First-principles data

compound  system  method  remark  result
Sc,W co-doped antipolar orthorhombic Pbca ZrO2 with 12.5% Sc and 6.25% W on the cation sites  relaxed lattice parameters and positions (zero stress), one Zr26Sc4W2O64 SQS, no configurational averaging  r²SCAN+rVV10  -  effective CN of Sc 6.8; mean bond distance of Sc to its bonded neighbours 2.166 angstrom; effective CN of Zr 6.7; mean bond distance of Zr to its bonded neighbours 2.143 angstrom; effective CN of W 6.3; mean bond distance of W to its bonded neighbours 1.970 angstrom
F-covered AlN(0001) having three F atoms for each four uppermost Al, at an adsorbed HF coverage of 6.0 nm⁻²  reaction HF(g) → HF(surface, split or whole), 1.00 nm^2 surface supercell  RPA@PBEsol//r²SCAN+rVV10  not checked against measurements; a rebuilt layer, which a real surface needn't reach; the polar slab has an unscreened field  avg. reaction energy, zero to current coverage -2.08 eV